Computed values

Task: estimate the LAK + Landauer transport result for Mo at the Σ11 (113) symmetric tilt boundary about [1$\bar{1}$0] in fcc Ir (substituting for Ir, 1.17 solute atoms per nm²) (remark: the same calculation in r2SCAN missed its lab check on pure metals' clean boundaries; the solute hardly binds there; the solute's site lies off the boundary plane; may not be converged).
Answer: solute-induced increase in specific grain boundary resistance 0.064 fΩ m², area-specific resistance 0.362 fΩ m², average reflection probability R 42.1 % and G/A (Landauer) 1.161 ×10¹⁵ S/m²

Q: What does LAK + Landauer transport give for substitutional Ru on Al sites at the Σ5 (210)[001] STGB in L1₂ Al$_{3}$Sc (0.89 solute atoms per nm²) (remark: the same calculation in r2SCAN missed its lab check on pure metals' clean boundaries; may not be converged)?
A: The solute-induced increase in specific grain boundary resistance is 0.67 fΩ m², the area-specific resistance is 2.24 fΩ m², the average reflection probability R is 56.2 % and the G/A (Landauer) is 0.2514 ×10¹⁵ S/m².

Q: What does LAK + Landauer transport give for Ta at the (10-12)[1-210] symmetric tilt grain boundary in hcp Ru (substituting for Ru, 1.46 solute atoms per nm²) (remark: the same calculation in r2SCAN missed its lab check on pure metals' clean boundaries; may not be converged)?
A: The solute-induced increase in specific grain boundary resistance is 0.006 fΩ m², the area-specific resistance is 0.556 fΩ m², the average reflection probability R is 49.3 % and the G/A (Landauer) is 0.8870 ×10¹⁵ S/m².

Task: estimate the LAK + Landauer transport result for asymmetric CSL boundary of fcc Cu with an O interstitial, Σ75, 52.2°, (3 $\bar{4}$ 0)/(2 $\bar{1}$1 10) (site ranked 87 of 96 from the most stable by a learned potential, 1.04 solute atoms per nm²) (remark: the same calculation in r2SCAN missed its lab check on pure metals' clean boundaries).
Answer: solute-induced increase in specific grain boundary resistance 0.113 fΩ m², area-specific resistance 0.315 fΩ m², average reflection probability R 26.9 % and G/A (Landauer) 0.8531 ×10¹⁵ S/m²

Q: What does PBEsol + Landauer transport give for Si_Ni substitution at the Σ3 (111)[1$\bar{1}$0] STGB in CsCl-type NiAl (1.76 solute atoms per nm²) (remark: the same calculation in r2SCAN missed its lab check on pure metals' clean boundaries; may not be converged)?
A: The solute-induced increase in specific grain boundary resistance is 0.144 fΩ m², the area-specific resistance is 0.823 fΩ m², the average reflection probability R is 47.2 % and the G/A (Landauer) is 0.5728 ×10¹⁵ S/m².

Task: estimate the r²SCAN + Landauer transport result for Ti at the Σ5 (310)[001] symmetric tilt grain boundary in bcc Mo (substituting for Mo, 1.27 solute atoms per nm²) (remark: this method missed its lab check on pure metals' clean boundaries; the solute hardly binds there; the solute's site lies off the boundary plane; may not be converged).
Answer: solute-induced increase in specific grain boundary resistance 0.049 fΩ m², area-specific resistance 0.717 fΩ m², average reflection probability R 46.8 % and G/A (Landauer) 0.6524 ×10¹⁵ S/m²

Q: What does PBEsol + Landauer transport give for interstitial C at the Σ7 (321)[-111] symmetric tilt grain boundary in CsCl-type RuAl (3.0 solute atoms per nm²) (remark: the same calculation in r2SCAN missed its lab check on pure metals' clean boundaries; the functionals differ widely on the added resistance; may not be converged)?
A: The solute-induced increase in specific grain boundary resistance is 0.040 fΩ m², the area-specific resistance is 1.11 fΩ m², the average reflection probability R is 60.2 % and the G/A (Landauer) is 0.5443 ×10¹⁵ S/m².

Q: What does PBEsol + Landauer transport give for O at the Σ5 (001) twist grain boundary in fcc Rh (substituting for Rh, 1.38 solute atoms per nm²) (remark: the same calculation in r2SCAN missed its lab check on pure metals' clean boundaries; the solute changed the boundary's structure; may not be converged)?
A: The solute-induced increase in specific grain boundary resistance is 0.038 fΩ m², the area-specific resistance is 0.460 fΩ m², the average reflection probability R is 52.1 % and the G/A (Landauer) is 1.133 ×10¹⁵ S/m².

Task: estimate the PBEsol + Landauer transport result for interstitial C at the 31° ($\bar{5}$ $\bar{3}$ 4)/($\bar{3}$ 2 1) asymmetric grain boundary in θ-CuAl$_{2}$ (site ranked 1 of 95 from the most stable by a learned potential, 0.91 solute atoms per nm²) (remark: the same calculation in r2SCAN missed its lab check on pure metals' clean boundaries).
Answer: solute-induced increase in specific grain boundary resistance 0.104 fΩ m², area-specific resistance 1.04 fΩ m², average reflection probability R for electrons incident from the ($\bar{5}$ $\bar{3}$ 4) grain 51.1 %, average reflection probability R for electrons incident from the ($\bar{3}$ 2 1) grain 49.6 % and G/A (Landauer) 0.4862 ×10¹⁵ S/m²

Task: estimate the r²SCAN + Landauer transport result for Mo substitutionals on Si sites at the (011) TB in C54 TiSi$_{2}$ (0.88 solute atoms per nm², with a the shortest axis and c the longest) (remark: this method missed its lab check on pure metals' clean boundaries; may not be converged).
Answer: solute-induced increase in specific grain boundary resistance 0.263 fΩ m², area-specific resistance 1.09 fΩ m², average reflection probability R 40.0 % and G/A (Landauer) 0.3672 ×10¹⁵ S/m²

Task: estimate the LAK + Landauer transport result for P replacing Ni at a (101) twin boundary in NiSi (MnP-type) (0.99 solute atoms per nm²) (remark: the same calculation in r2SCAN missed its lab check on pure metals' clean boundaries; a lower structure may exist; may not be converged).
Answer: solute-induced increase in specific grain boundary resistance -0.030 fΩ m², area-specific resistance 1.72 fΩ m², average reflection probability R 51.5 % and G/A (Landauer) 0.2994 ×10¹⁵ S/m²

Q: What does r²SCAN + Landauer transport give for interstitial N at the (112)[1-10] symmetric tilt grain boundary in C11b MoSi2 (4.89 solute atoms per nm²) (remark: this method missed its lab check on pure metals' clean boundaries; the solute changed the boundary's structure; may not be converged; sensitive to the cell, as the crystal has few channels)?
A: The solute-induced increase in specific grain boundary resistance is 78.8 fΩ m², the area-specific resistance is 93.7 fΩ m², the average reflection probability R is 92.4 % and the G/A (Landauer) is 0.009864 ×10¹⁵ S/m².